Calculated properties

Calculations on the reaction MoF6 → MoF5* + F* at a full inhibitor layer of ethanol (bound by EtOH + OH* → C2H5O* + H2O; 3.4 per nm²), less one molecule per cell, on OH-terminated amorphous SiO2 (4.1 OH nm⁻²) (1.45 nm² supercell, gas pressure 10 Pa) with transition-state theory on optB88-vdW//r²SCAN+rVV10 (remark: not checked against measurements; a product has no bond to the surface, and might desorb; one patch of a glass that a learned potential made; the product can fall back, so it assumes a further step that takes 1 s; the slab has a lower form; with estimated vibrations) yield a log10 of the net rate per site in s⁻¹ at 250 °C, ignoring competing reactions of -6.7, a log10 of the net rate per site in s⁻¹ at 400 °C, ignoring competing reactions of -7.6 and a log10 of the net rate per site in s⁻¹ at 550 °C, ignoring competing reactions of -8.7.
With ωB97M-V//ωB97X-D3(BJ), we obtain for gaseous i-Si4H10 (name: isotetrasilane) a Si(3p) character of the hole left by vertical ionisation of 78 %, a H(1s) character of the hole left by vertical ionisation of 16 %, a fraction of the vertically ionized orbital outside the occupied free-atom shells of 4 % and a root-mean-square orbital radius r_rms of the electron removed by vertical ionization of 2.2 Å.
With ωB97M(2)//PBE0-D3(BJ), we obtain for the gas-phase reaction SnH3(SH) → SnH3 + SH (remark: not checked against measurements) a bond dissociation enthalpy, ΔH_298 of 308.2 kJ mol⁻¹.
With GGA-PBEsol, we obtain for a single Mo adatom on the Ru(0001) surface whose outermost layer is one-quarter Sb (remark: the added element's arrangement is assumed) a shortest distance to an Ru atom at the transition state of the lowest-barrier hop of 2.16 Å, a z_TS − z_top(clean) for the lowest-barrier hop of 1.29 Å, a Bader charge in the transition state (TS) of the easiest hop of 0.42 e and a size of the adatom's Hirshfeld spin moment at the activated state of the easiest hop of 0.00 μB.
Calculations on a Ga atom (bonded to 4 O; 3.82 Å from the defect) at an O vacancy (charge 0; the missing O was bonded to 4 Ga; nearest metals Ga at 1.4 Å, Ga at 2.0 Å, Ga at 2.1 Å, Ga at 2.2 Å and Ga at 3.4 Å) in amorphous Ga2O3 with HSE06 on r²SCAN geometries (remark: such values missed their lab check; a learned potential made the glass) yield a nuclear quadrupole coupling constant C_Q of ⁷¹Ga of 24.0 MHz.
With r²SCAN+rVV10, we obtain for Mn_4 adsorbed on NH-for-N substituted TiN(111) (the next N layer fully replaced by NH) (most stable three-dimensional or standing geometry) (remark: an idealized termination) a smallest Mn-Mn separation within the cluster of 2.58 Å, a shortest interatomic distance to N in the surface of 2.06 Å, a net atomic charge summed over the cluster, Bader method of 2.41 e, a μ_spin(cluster), Hirshfeld of 0.6 μB and a cluster–support adhesion energy, E_adh (gas-phase cluster fixed in the adsorbed geometry as reference, positive for binding) of 5.43 eV.
With rev-vdW-DF2 with HSE06 band edges, we obtain for interstitial Si in rutile TiO2 (P42/mnm) (with the pure elements as reservoirs) (remark: a lower state may be missing; not checked against measurements) a formation energy (E_F = E_g/2) of -5.15 eV and a preferred defect charge q with the electron chemical potential at mid-gap of 4 e.
With DD-PBE0, we obtain for interstitial O in amorphous InGaZnO4 (at a site where it rests at charge 0 as a peroxide ion, with O bonded to In at 2.24 Å, In at 2.25 Å, In at 2.30 Å, and O bonded to Ga at 2.09 Å, Ga at 2.32 Å, Fermi level at the conduction band minimum, against ½O2) (remark: a learned potential made the glass; not checked against measurements, and a related check on crystals missed; one site in one model) a formation energy at charge 0 of 1.15 eV and a formation energy at charge -2 of -1.81 eV.
With r²SCAN+rVV10, we obtain for perovskite-phase SrHfO3 with 1 scandium and 1 niobium co-substituted for hafnium in every 8 formula units (minimum-energy configuration among those sampled, fully optimized, P-1 symmetry, a ≤ b ≤ c in pseudocubic notation) (remark: not checked against measurements) a length of lattice vector a of 4.060 Å, a cell parameter along the b axis of 4.064 Å, a lattice constant c of 4.065 Å, a cell volume per formula unit of 67.07 Å3, an average bond angle at the anions bridging octahedra of 158.3 degrees and a maximum angular distortion of the unit cell from 90° of 0.2 degrees.
Calculations on Zr3O (No. 155) (cell and coordinates from the r²SCAN meta-GGA) with HSE yield a v_F (Fermi-surface average) of 3.09 ×10⁵ m/s.
Calculations on the reaction Ru(EtCp)2 → Ru(EtCp)* + EtCp* (Ru(EtCp)2 = bis(ethylcyclopentadienyl)ruthenium) at a full inhibitor layer of methanesulfonic acid (bound by MeSO3H → CH3SO3* + ½ H2; 5.4 per nm²), less one molecule per cell, on bare Cu(111) (1.48 nm² cell) with rev-vdW-DF2//r²SCAN+rVV10 (remark: not checked against measurements; a surface atom is drawn up, over an unknown barrier; from a constrained structure, not a true saddle; the inhibitors move aside, over an unknown barrier; the reference layer relaxed to a lower form) yield an E_TS − E(separated reactants) of 2.13 eV, a transition-state energy relative to the adsorbed state of 2.85 eV and an E_TS(inhibited) − E_TS(uninhibited), each at its best site of 2.03 eV.
With HSE06 ΔSCF on r²SCAN+rVV10 geometries, we obtain for a surface Zn atom (bonded to 3 O, and to Cl of the adsorbate; 1.3 Å below the adsorbate-free surface's top heavy atom) beside intact adsorbed MoO2Cl2 on hydroxyl-terminated wurtzite ZnO(0001) with bridging OH at a surface density of 5.6 nm⁻² (areal coverage of 0.92 per square nanometer) (remark: its lab check passed, but had no case like this; the slab has an unscreened polarization field; partly dissociated, with a bond stretched by over 18%; the slab's own field lowers the top's lines by roughly 0.2 eV against the substrate's; a bond of the surface opens) a XPS chemical shift of Zn 2p3/2 from the substrate component of 0.42 eV.
Calculations on the H(i)–H(i) center in wurtzite aluminium nitride (No. 186) (charge -1, spin 1/2, about C3v symmetry, nucleus: Al with 4 N at 1.88 to 1.89 Å, 3.83 Å from the atom with the most spin, mean of 3 alike) with r²SCAN on HSE06 geometries (remark: this charge is never the stable one) yield a ²⁷Al C_Q of 0.60 MHz and a spin density integrated over the atom's Voronoi cell of 0.003 electrons.
Calculations on the reaction MoCl5* + Si* → MoCl4* + SiCl* on Si-terminated tetragonal MoSi2(112) precovered with 16.9 Si per nm² (supercell area of 1.24 nm²) with RPBE//rev-vdW-DF2 (remark: the layer has a lower arrangement that the search missed; the surface itself rearranges; the layer rearranges into a lower form than its reference) yield a ΔE_TS relative to the clean surface (gas-phase reference for both) of 0.64 eV.
Calculations on the gas-phase dissociative electron attachment e⁻ + YMe2(OH) → YMe(OH)⁻ + CH3 with PBE0-D3(BJ)//ωB97X-D3(BJ) (remark: not checked against measurements) yield a 0 K thermochemical threshold energy of 1.90 eV.
With r²SCAN + transition-state theory with a kT/h prefactor, we obtain for an O vacancy near the interface of SiO2-on-Si(001) (structure model 2) (1.4 Å into the Si from interface 1, total charge +1, reaction: Si-H-Si → Si-Si + H on a nearby anion) (remark: one path at one site in one model; not checked against measurements) a log10(k_forward [s⁻¹]), ZPE included, at 125 °C of -7.7, a log10(k_forward [s⁻¹]), ZPE included, at 400 °C of 0.9, a log10 k_−1 (k_−1 in s⁻¹, reverse step, ZPE-corrected) at 125 °C of 2.3 and a log10 k_−1 (k_−1 in s⁻¹, reverse step, ZPE-corrected) at 400 °C of 6.9.